{"formula": "cubic titanium orthosilicate", "sg": "F-43m, no. 216", "xc": "AM05", "static dielectric constant κ": 4.9, "lab value": "Ti0.5Si0.5O2 (alloy): static permittivity 23 (sol-gel film calcined at 600 C, 0.5 kHz to 13 MHz, approximate)"}
{"formula": "GaAl5N6", "sg": "P31m", "case": "+2% biaxial strain in the (11-20) plane", "xc": "DFT-PBE", "static dielectric constant κ": 9.4}